Calculations on the (100) surface of RbSb2 (C2/m) (ending in Rb over Sb, from the bulk band edges) with DFT-HSE06 yield an electron affinity (EA) of 1.92 eV.
With DFT-r2SCAN, we obtain for the (011) surface of Lu2Si2O7 (P21/c) (ending in O over Lu, O and O) a γ_surf of 1.36 J m-2.
With r²SCAN+rVV10, we obtain for a self-trapped electron in B8 magnesium telluride (remark: no self-trapped carrier was found) a polaron self-trapping energy of 0.00 eV.
Calculations on Cu2SiTe3 (Imm2) with r²SCAN+rVV10 yield a DOS at the Fermi level (SOC included) of 0.12 per eV per atom.
Calculations on S on Cl's site in C7H6Cl2N4 (P21/c) (site 4e at 0.39 0.1 0.78) with r²SCAN+rVV10 with HSE06 band edges yield a (0/+) thermodynamic transition level above the valence band edge of 0.61 eV, a (0/+) thermodynamic transition level below the conduction band edge of 3.04 eV, a (-/0) thermodynamic transition level above the valence band edge of 2.19 eV and a (-/0) thermodynamic transition level below the conduction band edge of 1.46 eV.
With r²SCAN+rVV10 with HSE06 band edges, we obtain for N_S in YGaS3 (Ama2) (site 4b, x/a = 0.25, y/b = 0.28, z/c = 0.23) (remark: further charges may be stable) a number of unpaired electrons (q = +3) of 0.00, a number of unpaired electrons (q = 0) of 1 and a number of unpaired electrons (q = -1) of 0.00.
Calculations on Va_O in GeAt4O12 (P-1) (Wyckoff 2i, at 0.16 0.24 0.88 in direct coordinates) with r²SCAN with HSE06 band edges (remark: further charges may be stable) yield an E_ZPL (electron capture, initial charge +2) of 1.93 eV, a lattice relaxation energy for electron capture by the +2 charge state of 1.24 eV, an average phonon energy for electron capture in charge state +2 of 33 meV, a classical barrier for electron capture by multiphonon emission at a center of charge +2 of 0.10 eV, a luminescence band maximum for radiative capture of an electron by the defect with charge +2 of 0.69 eV and a PL band width W(300 K) for electron capture by the +2 state of 0.63 eV.
Calculations on the (100) surface of CaPt2Si2 (P4/nmm) (terminated by CaPt2Si2 over CaPt2Si2) with DFT-r2SCAN yield a work function Φ of 4.06 eV.
With DFT-r2SCAN, we obtain for the (112) surface of aluminium vanadate (AlVO4) (I-4) (terminated by a half layer of O over AlV, from the bulk band edges) an ionization potential (IP) of 8.92 eV.
With DFT-r2SCAN, we obtain for the (100) surface of HfNiCuIn (F-43m) (terminated by a half layer of NiCu over HfIn) a work function Φ of 4.35 eV.
Calculations on the Sb_Si–B_Si center in diamond cubic silicon with DFT-HSE06 (remark: shallow levels aren't counted) yield an equilibrium charge state over the whole gap of 0 e.
Calculations on the (12-1) surface of lanthanum diarsenide (LaAs2) (P21/c) (terminated by La over LaAs3, from the bulk band edges) with r²SCAN+rVV10 yield an electron affinity (EA) of 3.41 eV.